Computed values

formula, symmetry, method, heat of formation [eV per atom]
IrNi6Cu2Ag3, Immm, PET-OMat-S (machine-learned potential), 0.21